| Crystal | Space group | Case | Functional | Remark | Result |
|---|---|---|---|---|---|
| PdNi3Ge2Si2 | Pm | +0.75% biaxial strain in the (010) plane | MACE-MPA-0 (machine-learned potential) | - | strain energy per atom 0.548 meV/atom; avg. in-plane stress (+ = tension) 0.870 GPa |
| monoclinic SnSi3O8 | C2 | biaxially strained by -1.2% in the (001) plane | rigid-ion Morse (force field) | - | strain energy per atom 0.468 meV/atom; avg. in-plane stress (+ = tension) -0.436 GPa |
| tetragonal Zn5Se2Te3 | I-4m2 | uniaxially strained by -3% along [001] | PET-OMat-S+D3(BJ) (machine-learned potential) | - | strain energy per atom 2.810 meV/atom; uniaxial stress (+ tensile, − compressive) -1.119 GPa |
| monoclinic Y3ScSi6N8O6 | Cm | uniaxially strained by +1% along [100] | GGA-PBEsol | - | strain energy per atom 0.959 meV/atom; uniaxial stress (+ tensile, − compressive) 2.844 GPa |
| tetragonal Na2TaNbO6 | P4/mmm | biaxially strained by -4.5% in the (001) plane | GGA-PBEsol | - | strain energy per atom 91.40 meV/atom; avg. in-plane stress (+ = tension) -29.23 GPa |
| orthorhombic La3Ru4Fe4B6 | Fmm2 | applied [010]–[100] shear of +4.5% | PET-OMat-S (machine-learned potential) | - | strain energy per atom 4.762 meV/atom; shear stress τ 2.580 GPa |
| trigonal SrMg2N2 | P-3m1 | biaxially strained by -2.4% in the (0001) plane | GGA-PBE | - | strain energy per atom 11.78 meV/atom; avg. in-plane stress (+ = tension) -5.513 GPa |
| K2TaNbO6 | P4mm | +1% biaxial strain in the (001) plane | SevenNet-l3i5 (machine-learned potential) | - | strain energy per atom 2.892 meV/atom; avg. in-plane stress (+ = tension) 3.470 GPa |
| rutile IrO2 | - | biaxially strained by +1.5% in the (001) plane | MACE-MPA-0 (machine-learned potential) | - | strain energy per atom 5.692 meV/atom; avg. in-plane stress (+ = tension) 5.327 GPa |
| lautite (CuAsS) | - | biaxially strained by -1% in the (001) plane | r²SCAN | - | strain energy per atom 1.351 meV/atom; avg. in-plane stress (+ = tension) -1.038 GPa |
| cubic Li2WO4 | Fd-3m | biaxially strained by +2.4% in the (001) plane | GGA-PBEsol | - | strain energy per atom 3.087 meV/atom; avg. in-plane stress (+ = tension) 2.098 GPa |
| tetragonal Ca2MgPbGe2 | P-4m2 | biaxially strained by -2.4% in the (110) plane | GGA-PBE | - | strain energy per atom 8.704 meV/atom; avg. in-plane stress (+ = tension) -2.066 GPa |
| monoclinic Sn3GeSi2N8 | Pm | biaxially strained by -1.5% in the (001) plane | GGA-PBE | - | strain energy per atom 4.787 meV/atom; avg. in-plane stress (+ = tension) -3.575 GPa |
| In2Te3 | Imm2 | +2% uniaxial strain along [001] | PBE+D3(BJ) | - | strain energy per atom 1.024 meV/atom; uniaxial stress (+ tensile, − compressive) 0.467 GPa |
| In2Ga2P3As | R3m | +1.5% biaxial strain in the (0001) plane | GFN1-xTB (tight binding) | - | strain energy per atom 4.139 meV/atom; avg. in-plane stress (+ = tension) 1.785 GPa |
| cubic Be2Ge | Fm-3m | biaxially strained by +2.25% in the (110) plane | MACE-MPA-0 (machine-learned potential) | - | strain energy per atom 7.157 meV/atom; avg. in-plane stress (+ = tension) 3.879 GPa |
| monoclinic PbCdS2 | Cm | uniaxially strained by -2.25% along [001] | GGA-PBE | - | strain energy per atom 2.267 meV/atom; uniaxial stress (+ tensile, − compressive) -1.341 GPa |
| orthorhombic perovskite KNbO3 | - | uniaxially strained by +1% along [100] | GGA-PBE | - | strain energy per atom 1.067 meV/atom; uniaxial stress (+ tensile, − compressive) 2.591 GPa |
| wurtzite GaN | P63mc | +1.2% uniaxial strain along [1-100] | GGA-PBEsol | - | strain energy per atom 1.387 meV/atom; uniaxial stress (+ tensile, − compressive) 3.420 GPa |
| trigonal MnFe2 | P-3m1 | biaxially strained by -1.5% in the (0001) plane | GGA-PBE | doubtful | strain energy per atom 7.654 meV/atom |
| rhombohedral Ge3SiO8 | R-3 | biaxially strained by +2.4% in the (0001) plane | SevenNet-l3i5 (machine-learned potential) | - | strain energy per atom 15.45 meV/atom; avg. in-plane stress (+ = tension) 11.53 GPa |
| monoclinic CuAlCl4 | P2/m | uniaxially strained by +1.2% along [100] | LDA | doubtful: it includes the strain energy of another functional's geometry | strain energy per atom 0.915 meV/atom |
| rhombohedral CoNi4Si10 | R-3m | +2% [0001] uniaxial strain, lateral dimensions fixed | MACE-MPA-0 (machine-learned potential) | - | strain energy per atom 3.999 meV/atom; uniaxial stress (+ tensile, − compressive) 4.619 GPa |
| CuPt-ordered In2AsSb | R3m | applied [1-100]–[11-20] shear of +3.6% | LDA | - | strain energy per atom 2.998 meV/atom; shear stress τ 0.902 GPa |
| monoclinic Pt4Ge3Si3 | Pm | applied [100]–[001] shear of +2.25% | SevenNet-0 (machine-learned potential) | - | strain energy per atom 1.037 meV/atom; shear stress τ 0.842 GPa |
| InB2N3 | - | free-standing 2D crystal, in-plane uniaxial ε = +3%, ⊥ shortest lattice translation | GGA-PBE | - | strain energy per atom 15.01 meV/atom; σ_2D (uniaxial, tensile positive) 4.667 N/m |
| monoclinic NaAgO2 | C2/m | applied [010]–[100] shear of +4.5% | vdW-DF-C09 | - | strain energy per atom 1.863 meV/atom; shear stress τ 1.027 GPa |
| CdZnO2 | Cm | +3.38% shear strain between [010] and [100] | GGA-PBEsol | - | strain energy per atom 1.025 meV/atom; shear stress τ 0.749 GPa |
| cubic KSrHfBiO6 | F-43m | biaxially strained by +1.5% in the (111) plane | GGA-PBE | - | strain energy per atom 4.670 meV/atom; avg. in-plane stress (+ = tension) 3.605 GPa |
| tetragonal Cs2RbI3 | I4/mmm | +3% [001] uniaxial strain, lateral dimensions fixed | PBE+D3(BJ) | - | strain energy per atom 3.471 meV/atom; uniaxial stress (+ tensile, − compressive) 0.636 GPa |
| tetragonal YSc2InN4 | I4/mmm | uniaxially strained by +2.25% along [100] | GGA-PBEsol | - | strain energy per atom 4.995 meV/atom; uniaxial stress (+ tensile, − compressive) 5.687 GPa |
| cubic GeSi7 | P-43m | biaxially strained by -3.6% in the (001) plane | LDA | - | strain energy per atom 29.11 meV/atom; avg. in-plane stress (+ = tension) -6.558 GPa |